| Compound | System | Theory | Remark | Hf–N bond length of the newly formed bond in the product [Å] |
|---|---|---|---|---|
| AlN(0001) slab in which three of every four top aluminum atoms carry NH2 and the fourth carries NH3 | reaction N-H* + Hf(OtBu)4 → N-Hf(OtBu)3* + tBuOH (Hf(OtBu)4 = tetrakis(tert-butoxo)hafnium), 1.00 nm² of surface per supercell | r²SCAN+rVV10 | the polar slab has an unscreened field | 2.15 |